Simulation summary

When the (1 0 0) face of LaBa4O5 (I4) (12.8-Å-thick slab) is calculated with hybrid DFT (HSE06), the calculated band gap is 0.00 eV.
We ran DFT (r2SCAN) on Ni8Gd2SiGe (Immm) and found that its bulk modulus is 162 GPa.
When a two-dimensional crystal of MoTiSe4 (Cm) (3 monolayers) is calculated with HSE06+D3(BJ), the density of states within about 0.2 eV of the Fermi level is 0.310 states/eV per atom.
We ran DFT (r2SCAN) on CrMnRuSb (F-43m) and found that its density of states within about 0.4 eV of the Fermi level is 0.382 states/eV per atom, its spin polarisation near the Fermi level is 74.17 % and its largest spin moment on one atom is 4.067 μB.
We ran DFT (r2SCAN) on the (10-10) face of wurtzite CdSe (P6_3mc) (3.7-Å-thick slab) and found that its mean distance to the nearest neighbour is 2.583 Å, its distance between the film's outermost nuclei is 1.875 Å and its shortest distance between two atoms is 2.583 Å.
When Cd2SrK2O4 (C2/m) is calculated with hybrid DFT (HSE06), the calculated widest gap near the Fermi level is 2.739 eV and the calculated gap between filled and empty levels is 2.739 eV.
When a Se substitutional on Te in Pd7MgAs2Te2 (I4/mmm) (on 1 of 4 sublattice sites) is calculated with N12 (remark: doubtful: it includes the strain energy of another functional's geometry), the substitution energy is 0.37 eV.
When a P substitutional on S (site 1 of 3) in GaMnLa3S7 (P6_3) (on 1 of 14 sublattice sites) is calculated with r2SCAN+rVV10 (remark: not the ground state), the net spin moment of the cell is 9 μB and the largest spin moment on one atom is 4.216 μB.
When the (3 1 1) face of CaF2 (Fm-3m) (8.2-Å-thick slab) is calculated with DFT (r2SCAN), the surface energy is 1.15 J/m2. In the lab, CaF2 (fluorite, Fm-3m) shows a surface energy of 0.45 J/m² (controlled cleavage).
We ran DFT (PBEsol) on a neutral Ni vacancy defect (next to 3 Co and 9 Ni) in Ni4Co (R-3m) (supercell size: 35 atoms) and found that its density of states within about 0.4 eV of the Fermi level is 1.367 states/eV per atom, its spin polarisation near the Fermi level is -63.76 %, its net spin moment of the cell is 28.56 μB and its largest spin moment on one atom is 1.734 μB.
We ran optPBE-vdW on neutral O at an interstitial site in Sn5Nb (Pmma) (Sn-rich case, periodic cell with 24 atoms) (remark: doubtful: it includes the strain energy of another functional's geometry) and found that its formation energy is -1.95 eV.
We ran hybrid DFT (HSE06) on TiVMn2S8 (P-1) and found that its calculated band gap is 0.00 eV.